Computed values

Formula	Symmetry	Theory	Result
Ba2OBrF	P3m1	DFT (r2SCAN)	r2SCAN gap without SOC 3.68 eV
LaFe3B4O12	R32	r2SCAN+U	average Bader volume per La atom 17.9 Å^3; average Bader volume per Fe atom 7.6 Å^3; average Bader volume per B atom 1.5 Å^3; average Bader volume per O atom 13.3 Å^3
ordered W0.5Mo0.5Rh3	P-6m2	DFT (r2SCAN)	absorptive part of the interband relative permittivity at 3 eV 36; absorptive part of the interband relative permittivity at 5 eV 8.9
ordered HfGe0.5Si0.5	P21/m	DFT (r2SCAN)	D(E_F) with spin-orbit interaction 0.15 per eV per atom
CsMnBr2Cl	P4/mmm	r2SCAN+U+rVV10	hole effective mass m_h* in the (001) plane 0.91 mₑ; c-axis hole effective mass 15 mₑ
BiLa4As3	Pmmm	r2SCAN+rVV10	D(E_F) with spin-orbit interaction 0.07 per eV per atom
ordered Sn0.5Ge0.5O2	I41md	DFT (r2SCAN)	K/μ 2.03; longitudinal acoustic velocity 7.40 km s⁻¹; speed of sound (transverse waves) 4.03 km s⁻¹; Debye velocity 4.50 km s⁻¹; T_Debye 608 K; κ_L,min 1.8 W m⁻¹ K⁻¹
Zn6Au2Pd	Immm	DFT (r2SCAN)	D(E_F) with spin-orbit interaction 0.30 per eV per atom
RhNi4La2Sb3	P-4m2	DFT (r2SCAN)	bare conduction-electron plasma energy E_p 3.10 eV; minimum unscreened ħω_p over polarizations 2.05 eV; energy of the lowest plasmon mode 14.10 eV; percentage of solar radiation absorbed by an opaque slab 47 %; visible light transmittance of a 10 nm film 31 %; hyperbolic window width 0.00 eV
PdY5Sb2	Pnma	r2SCAN+rVV10	volume per atom 27.1 Å³ per atom
PdRh4La2Sb3	P-4m2	DFT (r2SCAN)	magnitude of C_Q(Pd) 17.7 MHz; highest Pd NQR frequency 5.32 MHz
ZrCaSb2	R-3m	r2SCAN+rVV10	average Bader volume per Ca atom 14.6 Å^3; average Bader volume per Zr atom 16.3 Å^3; average Bader volume per Sb atom 40.4 Å^3
Y2Zn3Si	Pmc21	DFT (r2SCAN)	absorptive part of the interband relative permittivity at 3 eV 11; absorptive part of the interband relative permittivity at 5 eV 9.7
Zn3Pt2RhY3	P-62m	DFT (r2SCAN)	wavelength at the reflectance minimum 510 nm; reflectance at the dip minimum 42 %
Pt5PdP	P4/mmm	DFT (r2SCAN)	bare conduction-electron plasma energy E_p 5.44 eV; minimum unscreened ħω_p over polarizations 4.44 eV; energy of the lowest plasmon mode 23.45 eV; plasmonic FOM (−Re ε/Im ε) at 633 nm 0.36; percentage of solar radiation absorbed by an opaque slab 34 %; visible light transmittance of a 10 nm film 23 %
Co2P3O10	P-1	hybrid DFT (HSE06)	calculated min. direct gap 1.43 eV